DFT results

An O atom (bonded to 3 In and 1 Zn; 3.80 Å from the defect) at an O vacancy holding one H (charge +1; as H on metal; the missing O was bonded to 2 In, 1 Ga and 1 Zn; nearest metals Zn at 2.0 Å, In at 2.1 Å, Ga at 2.3 Å, In at 2.5 Å and Zn at 3.2 Å) in amorphous In-Ga-Zn oxide (In:Ga:Zn = 3:1:2) was studied in HSE06 on r2SCAN geometries (remark: such values missed their lab check; a learned potential made the glass), where its ¹⁷O quadrupolar coupling constant C_Q equals 2.08 MHz.
Within rev-vdW-DF2, the reaction Zn(C2H5)* + H* → Zn* + C2H6* on Mo(110) (remark: this method missed its lab check; only an estimate, as no saddle converged) is found to have a barrier height from the separately adsorbed reactants of 0.94 eV.
wurtzite AlN with Zn on 25% of the cation sites and Hf on 25% of the cation sites (stress-free, one quasi-random Al24Zn12Hf12N48 cell, uniform polarization reversal through the layered hexagonal structure) was studied in r2SCAN+rVV10 (remark: not checked against measurements), where its polarization switching barrier equals 115.6 meV per formula unit, its energy difference between the reversed and initial states at fixed dopant positions equals -7.0 meV per formula unit and its half of the polarisation reversal 2P_s along the c-axis equals 110.7 μC/cm2.
Within DFT (r2SCAN), an O atom (bonded to 2 In and 1 Ga; 2.58 Å from the defect) at an O vacancy (charge +2; the missing O was bonded to 4 In and 1 Ga; nearest metals Ga at 2.2 Å, In at 2.2 Å, In at 2.4 Å, In at 2.5 Å and In at 2.6 Å) in amorphous In-Ga oxide (In:Ga = 3:1) (remark: not checked against measurements; a learned potential made the glass; includes a lasting rearrangement of the glass; without the cell's charged background, about 0.2 eV higher per unit of positive charge; with the core hole its sign may differ) is found to have an initial-state O 1s core-level binding energy shift relative to the O average in the defect-free film of 0.45 eV and an O 1s binding energy shift without final-state effects, relative to the same atom in the absence of the defect of 0.49 eV.
Within transition-state theory on optB88-vdW//r2SCAN+rVV10, the reaction MoOF4 → MoOF3* + F* at a full inhibitor layer of aniline (bound by aniline → C6H6N* + ½ H2; 4.5 per nm²) on clean (100) surface of TiN (10 Pa gas pressure, 1.78 nm² cell) (remark: not checked against measurements; from a constrained structure, not a true saddle; other bonds change too; the inhibitors move aside, over an unknown barrier; the top may be a constrained point on the way into the layer; with estimated vibrations) is found to have a decadic logarithm of the reverse reaction rate constant, k in s⁻¹, at 400 °C of -11.9.
Within r2SCAN ΔSCF, an In atom (neighbours O at 2.05, 2.16, 2.16, 2.21 and 2.38 Å; nearest metal Zn at 3.19 Å; 2.38 Å from the defect) at an O vacancy (charge +2; the missing O was bonded to 3 In and 1 Ga; nearest metals In at 2.0 Å, In at 2.4 Å, In at 2.7 Å, Ga at 2.9 Å and In at 3.2 Å) in amorphous In-Ga-Zn oxide (In:Ga:Zn = 4:2:3) (remark: not checked against measurements; a learned potential made the glass; without the cell's charged background, about 0.2 eV higher per unit of positive charge) is found to have an In 3d core-level shift (CLS) from the mean In binding energy in the pristine film of 0.48 eV.
Hf0.5Zr0.5O2 in the tetragonal P42/nmc structure with Be replacing 3.12% of the cations, charge-balanced by vacancies on 1.56% of the O sites (lattice-matched to the polar phase's (111) plane under 0% biaxial strain, own minimum-energy orientation, cation disorder from a single Zr16Hf15BeO63 SQS) was studied in DFT (r2SCAN) (remark: not checked against measurements; the tetragonal cell is distorted, and is tetragonal only on average), where its direction-averaged optical permittivity equals 4.81.
Within ωB97M-V//r2SCAN+rVV10, MoO2Cl2 adsorbed on a full inhibitor layer of acetylacetone (enol) (bound by Hacac + OH* → C5H7O2* + H2O; 0.7 per nm²) on SiOCH model surface of methylated a-SiO2 (2.8 Si-CH3/nm², 1.4 OH/nm²) (surface cell area 1.45 nm²) (remark: not checked against measurements; one patch of a glass that a learned potential made; the slab may have a lower form) is found to have an adsorption energy of the intact molecule, negative when bound of -0.51 eV.
Within r2SCAN ΔSCF, a Mo atom occupying a Zr lattice site in baddeleyite (zirconia) (charge +2, atom: Zr with 7 O at 2.04 to 2.24 Å, 4.0 Å from the defect) (remark: such values missed their lab check, which had only other elements) is found to have an E_B(Zr 3d) − E_B(Zr 3d, perfect crystal) of 0.51 eV, an initial-state contribution to the Zr 3d core-level shift relative to the perfect crystal of 0.53 eV and a final-state term of the Zr 3d CLS (referenced to the defect-free bulk) of -0.02 eV.
scandium monogermanide (Cmcm, No. 63) was studied in RPBE (remark: not checked against measurements), where its e-ph coupling constant equals 0.268, its electron–phonon transport coupling parameter λ_tr for current along a equals 0.281, its b-axis transport EPC constant equals 0.269, its λ_tr along the c axis equals 0.312 and its logarithmic average phonon frequency ω_log equals 18.3 meV.
An Y atom occupying a Si lattice site in β-silicon nitride (P63/m, No. 176) (most stable geometry for each charge state) was studied in hybrid DFT (HSE06) (remark: the supercell may bias an open shell's anisotropy; a charge isn't stable at this strain; not checked against measurements), where its strain-induced shift in formation energy under -2% in-plane biaxial strain on (001), charge state q = 0 equals 789 meV.
One H2O molecule in amorphous-phase Si2N2O was studied in PBE0-D3(BJ) on r2SCAN+rVV10 geometries (remark: not checked against measurements; a learned potential made the glass; for the intact gas, which may also react with the glass; in some cells the gas reacts beyond the saddle), where its median of E_TS − E_gas for permeation over 5 cells (TS: highest point of the easiest path through the glass, gas: free-gas reference state) equals 2.67 eV and its migration barrier from the lowest-energy site to the highest saddle point on the most favorable path through the glass, median across 5 simulation cells equals 3.23 eV.
the aqueous cleavage of the Si-Cl bond of Si(OSiH3)3-Cl (a cluster model of SiO2 with leftover Cl) by HF (with 3 extra water molecules treated explicitly, 1 mol L⁻¹ etchant, direct pathway involving no adduct) was studied in ωB97M-V/C-PCM//B3LYP-D4 (remark: this method missed its lab check), where its Gibbs free energy of association of the separated reactants into the reactant complex at 25 °C equals 42.4 kJ mol⁻¹, its activation free energy with respect to the isolated reactants at 25 °C (Si–Cl scission with Si–F formation and H transfer) equals 63.0 kJ mol⁻¹ and its Gibbs free energy of the product complex relative to the separated reactants at 25 °C equals -15.1 kJ mol⁻¹.
Within transition-state theory on optB88-vdW//r2SCAN+rVV10, the reaction O-H* + Ru(EtCp)2 → O-Ru(EtCp)* + EtCpH (Ru(EtCp)2 = bis(ethylcyclopentadienyl)ruthenium) on amorphous WO3 with 4.1 OH/nm² (model of the native oxide on W) (10 Pa gas pressure, 1.46 nm² cell) (remark: r2SCAN+rVV10 missed its lab check on sticking probabilities; a lower path may exist; one patch of a glass that a learned potential made) is found to have a log10 of the site-normalized net reaction rate in s⁻¹ at 150 °C, with competing channels neglected of -3.8, a log10 of the site-normalized net reaction rate in s⁻¹ at 250 °C, with competing channels neglected of -1.5, a log10 of the site-normalized net reaction rate in s⁻¹ at 350 °C, with competing channels neglected of -0.5 and a log10 of the site-normalized net reaction rate in s⁻¹ at 450 °C, with competing channels neglected of 0.1.
Within LAK with a full core hole on r2SCAN geometries, an O atom (neighbours Zn at 1.97 Å (which has 4 O), In at 2.23 Å (6 O), In at 2.26 Å (6 O), In at 2.27 Å (6 O)) in amorphous InGaZnO4 cooled from the melt at 3 K/ps (defect-free, melt-quenched sample 4, broadened by 1 eV, energy scale aligned to the experimental peak of ZnO) (remark: such values missed their lab check; a learned potential made the glass) is found to have an O K-edge absorption onset at a cross section of 0.25 Mb of 531.59 eV, a centre of gravity of the oxygen K-edge X-ray absorption spectrum over 528–548 eV of 538.17 eV, an O K-edge XAS peak position (1st of 3 peaks) of 533.1 eV, an absorption peak position E_peak at the O K edge (peak 2 of 3) of 537.2 eV and an O K-edge XANES peak position (peak 3 of 3) of 539.3 eV.
Within r2SCAN+rVV10, the reaction [C4H9S]* + Hf(NO3)4 → NO3* + [C4H9S]Hf(NO3)3 at a full inhibitor layer of butanethiol (bound by BuSH → C4H9S* + ½ H2; 5.7 per nm²), less one molecule per cell, on pristine Ru(0001) (surface cell area 1.57 nm²) (remark: not checked against measurements; from a constrained structure, not a true saddle; the top may be a constrained point on the way into the layer) is found to have an apparent activation energy relative to the separated reactants of -0.12 eV.
A Si-on-Hf antisite neighboring an interstitial H atom in hafnium silicate (I41/amd, No. 141) (q = -1, point group C1) was studied in RPBE at r2SCAN's lattice, where its H–Si bond length at the defect equals 1.400 Å.
The band of the Mo-Cl stretch of Cl bonded to Mo (2 modes per cell) at the reacting site after the step O-H* + MoCl5 → O-MoCl4* + HCl on hydroxyl-terminated α-Al2O3(0001) (15.3 μ-OH/nm²) (1.4 nm² surface cell) was studied in r2SCAN+rVV10 (remark: such values missed their lab check in r2SCAN+rVV10; the product may have lower forms; less sure, as it couples to atoms that were held), where its ω_harm (intensity-weighted mean) equals 354 1/cm and its harmonic vibrational frequency upon H-to-D isotopic substitution equals 348 1/cm.
Within DD-r2SCAN, the Ga vacancy neighboring an interstitial H atom in wurtzite gallium nitride (P63mc, No. 186) (most stable geometry for each charge state) (remark: not checked against measurements) is found to have a (1−/2−) level relative to the valence band maximum of 2.07 eV, a linear pressure coefficient of ε(-1/-2) − E_VBM of 1 meV/GPa and a rate of change with pressure of E_C − E_T for the (-1/-2) level of 37 meV/GPa.
Within DFT-PBEsol, Zn-substituted polar orthorhombic ZrO2 with Zn on 3.12% of cation sites and 1.56% of the O sites vacant to compensate it (film orientation (001), biaxial strain 0%, alloy model: one Zr31ZnO63 SQS, domain state: single, tensor axes: 1 = long axis, 3 = P direction from the fluorite reference) (remark: not checked against measurements) is found to have an elastic stiffness coefficient c11 (Voigt notation) of 341 GPa, an elastic stiffness coefficient c22 (Voigt notation) of 358 GPa, an elastic stiffness coefficient c33 (Voigt notation) of 358 GPa, an elastic stiffness coefficient c23 (Voigt notation) of 123 GPa, an elastic stiffness coefficient c13 (Voigt notation) of 108 GPa and an elastic stiffness coefficient c12 (Voigt notation) of 134 GPa.
the Σ29 (520)[001] symmetric tilt grain boundary in fcc Ir was studied in PBEsol+SOC + Landauer transport (remark: the same calculation in r2SCAN missed its lab check), where its resistance-area product equals 0.742 fΩ m², its average electron reflection coefficient equals 59.1 % and its Landauer conductance per unit area equals 0.7968 ×10¹⁵ S/m².
the twin boundary with (314) boundary plane in WSi2 (C11b structure) was studied in RPBE (remark: not checked against measurements), where its γ_GB equals 1.881 J/m².
Gd-substituted polar orthorhombic ZrO2 with Gd on 12.5% of cation sites and 3.12% of the O sites vacant to compensate it (fully relaxed, single Zr28Gd4O62 SQS) was studied in r2SCAN+rVV10 (remark: not checked against measurements; a more distorted form of the stress-free polar phase is lower), where its a-axis lattice constant equals 5.293 Å, its lattice parameter b equals 5.110 Å and its unit-cell dimension along the c axis equals 5.166 Å.
Within DFT (r2SCAN), Sr-substituted polar orthorhombic HfO2 with Sr on 3.12% of cation sites and 1.56% of the O sites vacant to compensate it (lattice-matched to the polar phase's (001) plane under -2% biaxial strain, own minimum-energy orientation, cation disorder from a single Hf31SrO63 SQS) (remark: not checked against measurements) is found to have a shortest edge length of the pseudo-cubic unit cell of 4.935 Å, an intermediate pseudocubic lattice parameter of 5.154 Å and a largest of the three pseudocubic cell lengths of 5.279 Å.
Within transition-state theory on r2SCAN+rVV10, the reaction [C4H9O3P]H* + Hf(OtBu)4 → [C4H9O3P]Hf(OtBu)3* + tBuOH (Hf(OtBu)4 = tetrakis(tert-butoxo)hafnium) at a full inhibitor layer of butylphosphonic acid (bound by BuPO3H2 + OH* → PC4H10O3* + H2O; 3.3 per nm²), less one molecule per cell, on amorphous HfO2 with 6.7 OH per nm² (1.19 nm² cell, gas at 10 Pa) (remark: not checked against measurements; crowded by its periodic images; one patch of a glass that a learned potential made; other bonds change too; with estimated vibrations) is found to have a log10 of the site-normalized net reaction rate in s⁻¹ at 150 °C, with competing channels neglected of -1.3, a log10 of the site-normalized net reaction rate in s⁻¹ at 250 °C, with competing channels neglected of -2.2 and a log10 of the site-normalized net reaction rate in s⁻¹ at 350 °C, with competing channels neglected of -2.9.
the cleavage of the W–O bond by aqueous H2PO4⁻ in the WO2(OH)-OWO2OH cluster model of WO3 (with 3 extra explicit water molecules and 1 M etchant, route where the new group first attaches to the metal) was studied in LC-ωPBE-D3(BJ)/SMD//B3LYP-D4 (remark: this method missed its lab check; includes the metal's uptake of water; the metal may hold too few waters; forms with a further bridge, which can be much lower, were left out), where its Gibbs free energy of association of the separated reactants into the reactant complex at 25 °C equals -36.1 kJ mol⁻¹, its Gibbs energy with respect to the infinitely separated reactants of the intermediate with the bond intact and a new group other than water coordinated to the metal at 25 °C equals -78.9 kJ mol⁻¹, its ΔG‡(TS2) with respect to the separated reactants for W–O bond scission at 25 °C equals -35.0 kJ mol⁻¹ and its Gibbs free energy of the product complex relative to the separated reactants at 25 °C equals -43.5 kJ mol⁻¹.
the cleavage of the Si–N bond by aqueous OH⁻ in the Si(NH2)3-N(CH3)2 cluster model of SiCN (associative pathway, 3 additional explicit waters, etchant concentration 1 mol/L) was studied in ωB97M-V/SMD//B3LYP-D4 (remark: this method missed its lab check; the change with temperature is unreliable; ωB97M-V's Si-N barriers are far below those from measured etch rates), where its activation free energy at 80 °C (largest rise from the reactants or any earlier minimum) equals 78.5 kJ mol⁻¹ and its log10 of the Eyring rate constant per bond (s⁻¹) at 80 °C and 1 M etchant equals 1.3.
Within RPBE//rev-vdW-DF2, CH3CNHCH3(ads) → CH3CNHCH2(ads) + H(ads) on the Rh(111) surface is found to have an E_TS − E_IS, with the adsorbed reactant as initial state of 1.02 eV.
Within transition-state theory on r2SCAN+rVV10 (no better than guessing on published processes), the initial uptake of methoxo(methyl)bis(methylcyclopentadienyl)hafnium after the inhibitor (dimethylamino)trimethylsilane (100 Pa; a layer with a one-molecule gap in each cell wherever it stays) on clean copper (111) versus OH-terminated amorphous HfO2 (6.7 OH/nm²) (under 10 Pa of precursor) (remark: this method missed its lab check on sticking probabilities; first steps on ideal surfaces, not a film's selectivity; one patch of a glass that a learned potential made; the limits are for a further step that takes 1 s or no time; this approach missed its lab check on selectivity; uptake on Cu(111) may be too high; uptake on HfO2 is rough) is found to have a lower bound on log10 of the ratio of uptake rates, Cu(111) to HfO2, at 150 °C of 7.8, a lower bound on log10 of the ratio of uptake rates, Cu(111) to HfO2, at 250 °C of 6.2, an upper bound on log10 of the uptake-rate ratio, Cu(111) to HfO2, at 150 °C of 13.0 and an upper bound on log10 of the uptake-rate ratio, Cu(111) to HfO2, at 250 °C of 11.3.
the gas-phase insertion Pt(MeCp)(CH3)3 + SiCl2 → Pt(SiCl2CH3)(MeCp)(CH3)2 was studied in ωB97X-D3(BJ), where its product Pt-C distance for the bond that was broken equals 3.60 Å, its Mayer bond index for the cleaved Pt-C bond in the product equals 0.00, its newly formed Pt–Si bond distance in the product equals 2.26 Å, its Mayer bond order (MBO) of the newly formed Pt–Si bond in the product equals 0.93, its newly formed Si–C bond distance in the product equals 1.85 Å and its Mayer bond order (MBO) of the newly formed Si–C bond in the product equals 1.19.
The etch step *NbOCl + *Cl → NbOCl2(g) (the Nb is an adatom, and takes Cl from the terrace) on Cl-covered Nb(110) (4.9 Cl atoms per nm² on the terrace) (1.23 nm² supercell) was studied in rev-vdW-DF2//r2SCAN+rVV10 (remark: not checked against measurements; the open-shell product is less sure), where its reaction energy including product desorption equals 4.88 eV, its E_des of the gaseous product equals 4.45 eV and its negative of the adsorption energy of the gaseous product in its most stable adsorbed form found equals 4.64 eV.
A Ga atom (bonded to 5 O; 3.71 Å from the defect) at an O vacancy (charge 0; the missing O was bonded to 1 In and 3 Zn; nearest metals Zn at 1.5 Å, Zn at 1.7 Å, Zn at 1.8 Å, In at 2.3 Å and Zn at 3.3 Å) in amorphous In-Ga-Zn oxide (In:Ga:Zn = 1:1:4) was studied in LAK on r2SCAN geometries (remark: such values missed their lab check; a learned potential made the glass), where its ⁷¹Ga QCC (C_Q) equals -13.5 MHz.